crystal	symmetry	case	functional	remark	result
orthorhombic Hf0.5Zr0.5O2 between W(001) electrodes with 6.0 more O per nm²	-	interstitial H (3.1 Å into the electrode from the electrode's outer plane that the polarization points away from; nearest its centre are H at 0.0 Å, W at 1.8 Å and W at 1.8 Å) in a stack	PBEsol on r2SCAN geometries	atoms' shifts narrowly missed their lab check; one small model of the interface; the stack has a lower, rebuilt form	initial-state W 4f binding-energy shift caused by the defect (mean over 2 atoms 1.8 Å from the defect's centre) 0.07 eV; initial-state W 4f binding-energy shift caused by the defect (mean over 2 atoms 1.9 Å from the defect's centre) 0.09 eV; initial-state W 4f binding-energy shift caused by the defect (one atom 2.6 Å from the defect's centre) 0.06 eV; initial-state W 4f binding-energy shift caused by the defect (one atom 2.7 Å from the defect's centre) 0.06 eV; initial-state W 4f binding-energy shift caused by the defect (one atom 3.0 Å from the defect's centre) 0.03 eV; initial-state W 4f binding-energy shift caused by the defect (one atom 3.1 Å from the defect's centre) 0.04 eV
short-circuited capacitor of tetragonal P4mm PbZr$_{0.5}$Ti$_{0.5}$O$_3$(001) with Ir-terminated IrAl(001) electrodes	-	17 cation planes thick, ending in PbO, ordered alloy, CsCl-type IrAl strained to fit the film, abrupt single-domain model, planes counted from the interface that the polarization points away from	r2SCAN+rVV10	not checked against measurements; the electrode is strained by up to 5.7%	out-of-plane polar cation-anion offset in cation plane 7 0.49 Å; out-of-plane polar cation-anion offset in cation plane 8 0.37 Å; out-of-plane polar cation-anion offset in cation plane 9 0.49 Å; out-of-plane polar cation-anion offset in cation plane 10 0.37 Å; out-of-plane polar cation-anion offset in cation plane 11 0.49 Å; out-of-plane polar cation-anion offset in cation plane 12 0.36 Å
gaseous Rh(cod)	-	name: (1,5-cyclooctadiene)rhodium	G0W0@ωB97X-D3(BJ)//ωB97X-D3(BJ)	not checked against measurements	binding energy of occupied level 13 (counted from the highest, with levels of like energy grouped) 12.7 eV; binding energy of occupied level 14 (counted from the highest, with levels of like energy grouped) 13.7 eV; binding energy of occupied level 15 (counted from the highest, with levels of like energy grouped) 14.2 eV; binding energy of occupied level 16 (counted from the highest, with levels of like energy grouped) 14.5 eV; binding energy of occupied level 17 (counted from the highest, with levels of like energy grouped) 15.2 eV; binding energy of occupied level 18 (counted from the highest, with levels of like energy grouped) 16.2 eV
monoclinic HfO2	P21/c	Si on Hf's site next to W on Hf's site, net spin 1 μB at charge -1 and 2 μB at charge -2, in a metastable form at charge -1	DD-r2SCAN + one-dimensional multiphonon theory with HSE06 coupling	may be a broken-symmetry spin state; a lower electronic state was found; other routes probably dominate; such values missed their lab check badly, and real capture can be far faster	direct multiphonon capture cross-section at 300 K (electron capture at charge -1) 1.4e-18 cm²
substitutional P on Al sites at the Al$_3$Sc(111)/TiN(111) interface (Ti-terminated TiN)	-	1 solute per 0.87 nm², 1:4 surface unit cell match, twist angle 0°, TiN strain -3.4% and -3.4%	DFT-PBEsol	the same calculation in r2SCAN missed its lab check; an idealized interface, with no sites tried inside the TiN; the conductor would break within itself first	Rice-Wang change in the work of separation per solute atom (negative if embrittling) (solute on the TiN fracture surface) -0.34 eV
hydroxylated α-cristobalite SiO$_2$(101) with 4.9 single silanols per nm²	-	etch step (*O)SiF3 + HF(g) + HF(g) → *OH + HF(g) + SiF4(g) (HF breaking the last Si-O back bond, with a second HF as the proton's relay; once the site has reacted with 2 HF), 1.63 nm² surface cell	ωB97M-V//r2SCAN+rVV10 with a CCSD(T) cluster correction	not checked against measurements	co-adsorption energy of both molecules before reaction (negative if bound) -1.13 eV; reaction energy (from the separated reactants to the separated products) -0.07 eV; reaction energy (from the separated reactants to the adsorbed products, before desorption) -0.86 eV; desorption energy of both gaseous products 0.79 eV
Zn4SeS3	P-43m	Y on Zn's site, an ordered alloy	r2SCAN with HSE06 band edges	a charge may not be stable; the carriers may be the host's own; a further charge may be stable; this method missed its lab check	highest stable charge 1 e
reactant adduct in the vapor-phase protolysis step RuCl2(CO)3 + HCOOH → Ru(HCOO)Cl(CO)3 + HCl	-	singlet state	r2SCAN-D4//ωB97X-D3(BJ)	not checked against measurements	enthalpy at 298 K relative to the separated reactants -132.7 kJ/mol
near-interface V_C at Al$_2$O$_3$/4H-SiC(0001)	-	Al$_2$O$_3$ on silicon-face (0001) 4H-SiC, site in the SiC 4.0 Å away from interface 1, with 4 nearest-neighbour Si	DFT-HSE06	one site in one model; this method missed its lab check	effective correlation energy U (charge +1) 0.07 eV; effective correlation energy U (charge 0) 1.21 eV; effective correlation energy U (charge -1) 0.02 eV
2H-aluminum nitride	-	O-on-N substitution, overall spin moment 1 μB when the defect charge is 0, 0 μB when it is -1	DFT-r2SCAN	one charge is never the lowest (negative U); such energies were too low in their lab check	vertical photoionization energy (electron release from charge -1) 1.92 eV; vertical emission energy if radiative (hole capture at charge -1) 2.99 eV
a-InGaZnO$_4$	-	Zn atom (neighbours O at 1.99, 2.03, 2.06 and 2.08 Å; H at 1.73 Å; nearest metal In at 2.93 Å; 1.73 Å from the defect) at an O vacancy with one H 2.7 Å away (charge -1; as H on metal; the missing O was bonded to 1 In and 2 Zn; the metals nearest to the vacant site are Zn at 1.2 Å, Zn at 1.8 Å, In at 2.3 Å, Ga at 2.9 Å and Ga at 2.9 Å)	r2SCAN ΔSCF	not checked against measurements; a learned potential made the glass; metals trap two of the electrons, and in HSE06 such forms are almost never as stable as charge +1; without the cell's charged background, about 0.2 eV higher per unit of positive charge	core-level Zn 2p binding-energy shift (relative to its element's mean in the defect-free film) -0.11 eV
hexagonal gallium nitride	-	Cd-on-Ga substitution neighboring a Zn-on-Ga substitution, charge -1, spin 1/2, about C1 symmetry, nucleus: Ga with 4 N at 1.91 to 1.95 Å, 1.91 Å from the atom with the most spin	PBEsol on HSE06 geometries	the isotropic part lacks core polarization	isotropic ⁶⁹Ga hyperfine coupling a -55.2 MHz; axial ⁶⁹Ga hyperfine coupling b (A∥ = a + 2b) -1.76 MHz
titanium nitride	Fm$\bar{3}$m	P in an interstitial position, ground-state site, kick-out geometry with P on the N site, P neighbors: 6 Ti and 2 N, matrix N shifted off-lattice, P source: PH$_3$, by-product: H$_2$	DFT-r2SCAN	not checked against measurements; the small cell strains the interstitial, raising its energy	solution energy (without zero-point energy) 8.41 eV; solution energy (with zero-point energy) 8.26 eV
zinc-blende AlAs	F-43m	interstitial H next to interstitial H, charge 0, nearly D2d symmetry, local vibrational mode: the 3rd highest of 3, mainly a rattling of the whole H2 molecule	RPBE at r2SCAN's lattice	-	harmonic wavenumber (64-site cell, one k-point) 545 cm-1
WO$_2$Cl$_2$* → WOCl$_2$* + O* on H-precovered, Si-terminated tetragonal WSi$_2$(112) (7.2 H/nm²)	-	surface cell area 1.24 nm²	RPBE//rev-vdW-DF2	-	energy of the transition state relative to the gas-phase reactant -0.04 eV; energy of the transition state less that on the clean surface, both relative to the gas 0.24 eV
Ge-H bond cleavage in GeH(SiH$_3$)$_2$-H (SiGe cluster model) by aqueous NH$_2$O⁻	-	reactants plus 3 explicit H2O, etchant conc. 1 M, direct non-adduct route	r2SCAN-D4/SMD//B3LYP-D4	this method missed its lab check; ωB97M-V's barriers for Ge and SiGe are far above those from measured etch rates	Gibbs energy barrier at 25 °C (largest rise from the reactants or any minimum reached first) 112.8 kJ/mol; log10 of the Eyring rate per bond in s⁻¹ (25 °C, 1 mol/L of etchant) -7.0
monoclinic HfO2(010) between TiN(001) electrodes with 3.7 more O per nm²	-	N atom (bonded to 5 Ti at 2.04 to 2.10 Å; 2.3 Å from the defect's centre; 2.2 Å into the electrode from the electrode's outer plane) at a Ti vacancy (in the electrode's outer plane) in a stack	DFT-r2SCAN	one small model of the interface; includes a wider rearrangement of the stack; atoms move off their sites	Bader charge of N (ground state) -1.69 e
acetic acid adsorbed on fluorinated rutile GeO2(110), with 5.6 terminal F and 5.6 bridging F per nm²	-	molecular adsorption, coverage 0.93 nm⁻²	ωB97M-V//r2SCAN+rVV10	not checked against measurements; depends on the slab's thickness; at best metastable, as a reacted form is lower in r2SCAN+rVV10	adsorption energy (negative if bound) -0.48 eV
monoclinic zirconia	P2$_1$/c	C-on-O substitution neighboring a Cl-on-O substitution, charge -2, spin 1/2, on the O site with 4 Zr at a mean 2.21 Å and the O site with 3 Zr at a mean 2.09 Å, about C1 symmetry, nucleus: Cl with 3 Zr at 2.41 to 2.64 Å, 2 O at 2.63 to 2.69 Å and 1 C at 2.72 Å, part of the defect, 2.41 Å from the atom with the most spin	DD-PBE0 on HSE06 geometries	-	quadrupole coupling eQVzz/h of ³⁵Cl 11.5 MHz; net spin on the atom (in its Voronoi cell) 0.015 electrons
bare Ir(111)	-	ordered monolayer of the amine C18H39N (R-NH2 → RNH2*, R = octadecyl), 3.93 molecules per nm², 1 per cell	rev-vdW-DF2	this kind of calculation missed its lab check; such tilts were far too large	tilt of the tails from the surface normal 47 degrees
gaseous SO2I2	-	name: diiododioxosulfur	binary-encounter-Bethe (BEB) theory on G0W0 levels//ωB97X-D3(BJ)	not checked against measurements	electron-impact ionization rate coefficient (Maxwellian electrons, kT = 2 eV) 4.8e-16 m³/s; electron-impact ionization rate coefficient (Maxwellian electrons, kT = 3 eV) 3.9e-15 m³/s; electron-impact ionization rate coefficient (Maxwellian electrons, kT = 5 eV) 2.4e-14 m³/s; electron-impact ionization rate coefficient (Maxwellian electrons, kT = 10 eV) 1.2e-13 m³/s
Zr solute atom in the Σ7 (321)/[$\bar{1}$11] symmetric tilt GB in face-centred cubic Cu	-	solute swapped for a Cu atom 1.1 Å from the plane of the boundary, one per 0.96 nm² of boundary area	DFT-r2SCAN	this method missed its lab check	segregation energy from a substitutional site in bulk Cu (negative if bound) -0.85 eV
ferroelectric Pca2_1 ZrO$_2$(111) film sandwiched between Ru(0001) electrodes under short-circuit conditions	-	6 cation planes thick, hcp Ru strained to fit the film, abrupt single-domain model, polarization counted from cubic fluorite, with 1/2 O added and 1/2 H added for each outermost cation at its top interface, polarized toward the top interface	r2SCAN+rVV10	not checked against measurements	out-of-plane zero-field polarization of the structure in the film's middle (counted from cubic fluorite) 40.3 μC/cm²; electric displacement field in the film's middle 42.3 μC/cm²; out-of-plane strain in the film's middle (relative to the bulk at the same in-plane lattice) -0.2 %; mean out-of-plane polar cation-anion offset in the bulk 0.17 Å
antimony telluride	-	Te PKA, tetradymite structure, PKA bonded to 3 Sb, 140-atom supercell at 0 K, r2SCAN+rVV10 lattice constants, recoil direction [-0.48 1 -0.52 -0.01], 46° off the nearest bond direction, impact parameter 0.2 Å to the Te atom 4.3 Å ahead, single trajectory at a PKA energy of 14.3 eV	r2SCAN molecular dynamics	-	potential energy over the perfect crystal's (at 884.17 fs) 6.34 eV
amorphous In-Ga-Zn-O (In:Ga:Zn = 3:2:1)	-	In atom (neighbours O at 2.05, 2.15, 2.35 and 2.47 Å; H at 1.69 Å; nearest metal Ga at 3.12 Å; 1.69 Å from the defect) at an O vacancy holding one H (charge -1; as H on metal; the missing O was bonded to 2 In and 2 Ga; nearest metals Ga at 1.6 Å, Ga at 1.7 Å, In at 2.5 Å, In at 2.9 Å and In at 3.5 Å)	DFT-r2SCAN	such values missed their lab check, which had only other elements; a learned potential made the glass; metals trap two of the electrons, and in HSE06 such forms are almost never as stable as charge +1; includes a lasting rearrangement of the glass	quadrupole coupling C_Q of ¹¹⁵In -463 MHz; field-gradient asymmetry η 0.81
(110)-oriented silicon with hydrogen surface termination outside the reaction site	-	band of the bend of SiH bonded to Ge and two Si (2 modes per cell) at the reacting site after the step Br* + H* → HBr(g) (at two bonded surface atoms (Ge-Br and Ge-H)), cell area 1.3 nm²	rev-vdW-DF2	not checked against measurements; the product may have lower forms	infrared intensity (per cell, field normal to the surface) 2.0 km/mol
anatase TiO2	I41/amd	Cr on Ti's site, charge +1, spin 1/2, about Cs symmetry, nucleus: O with 2 Ti at 1.88 to 1.92 Å and 1 Cr at 2.07 Å, 2.07 Å from the atom with the most spin	PBEsol on HSE06 geometries	-	isotropic ¹⁷O hyperfine coupling a 0.04 MHz; axial ¹⁷O hyperfine coupling b (A∥ = a + 2b) -4.68 MHz; quadrupole coupling eQVzz/h of ¹⁷O 1.50 MHz; net spin on the atom (in its Voronoi cell) 0.023 electrons
the aqueous equilibrium [Ga(NH2OH)2(H2O)4]³⁺ + NH2OH ⇌ [Ga(NH2OH)3(H2O)3]³⁺ + H2O	-	ligand, in any protonation state: hydroxylamine	ωB97M-V/SMD//B3LYP-D4 with 12 explicit outer waters plus a DLPNO-CCSD(T) correction found without them	the same calculation in ωB97M-V/SMD missed its lab check; the method's mean absolute error on like measurements is 2.3 log units	log10 of the binding constant at 25 °C 0.6
Ti$_2$CN	I4$_1$/amd	migration of the Cl interstitial, at rest Cl takes a site of C and pushes that atom out, at the highest saddle for diffusion in three dimensions, Cl next to 2 N and 4 Ti and 2 C, host N displaced off the lattice sites	DFT-r2SCAN	-	vibrational energy ħω of Cl in the fixed host (lower of two modes across the path) 57 meV; vibrational energy ħω of Cl in the fixed host (higher of two modes across the path) 63 meV
BN	F-43m	Mn on B's site, charge +2, spin 1, about Td symmetry, nucleus: B with 4 N at 1.55 to 1.56 Å, 5.13 Å from the atom with the most spin, mean of 12 alike	r2SCAN on HSE06 geometries	-	quadrupole coupling eQVzz/h of ¹¹B 0.18 MHz; net spin on the atom (in its Voronoi cell) 0.000 electrons
a-In-Ga-O (cation ratio In:Ga = 2:1)	-	In atom (bonded to 6 O; 3.92 Å from the defect) at an O vacancy holding two H (charge 0; as two H on metals; the missing O was bonded to 1 In and 2 Ga; nearest metals Ga at 2.0 Å, Ga at 2.1 Å, In at 2.4 Å, In at 2.9 Å and Ga at 3.6 Å)	HSE06 on r2SCAN geometries	such values missed their lab check, which had only other elements; a learned potential made the glass; the sign means little, as η is near 1	quadrupole coupling C_Q of ¹¹⁵In -138 MHz
a-In-Ga-O (cation ratio In:Ga = 3:1)	-	Ga atom (bonded to 5 O at 1.82 to 2.22 Å), pristine, quenched model 7	DFT-r2SCAN	such values missed their lab check; a learned potential made the glass	quadrupole coupling C_Q of ⁷¹Ga 16.0 MHz; field-gradient asymmetry η 0.66